DFT results

When Al-site Si (SiAl) (next to 3 As and 1 Sb) in Al3PAsSb in P3m1 (8.33% Si substitution) is calculated with HSE06 hybrid DFT, the theoretical widest gap in the density of states around EF is 0.457 eV and the theoretical energy separation between the highest filled and lowest empty states is 0.000 eV.
When N-site C (CN) in α-LiH2N in I-4 (12.5% C substitution) is calculated with HSEsol (remark: doubtful), the theoretical widest gap in the density of states around EF is 3.059 eV.